Calculated properties

tetragonal Rh2PdAuNi4Ge4 (I4mm) by r2SCAN (remark: without LO-TO splitting) -> highest-frequency Γ mode without LO–TO splitting 310 cm^-1
tetragonal NaAgGa2Te4 (I-4), ε_biax = -0.75% in the (001) plane by PBEsol (remark: without LO-TO splitting) -> highest-frequency Γ mode without LO–TO splitting 204 cm^-1